First-principles data

## H-covered 4H-SiC(11-20), neutral O atom on C's site, 1.07 nm² cell
r²SCAN+rVV10 results
mean length of the O atom's bonds to the host (in the top atomic layer, without that site's H): 1.82 Å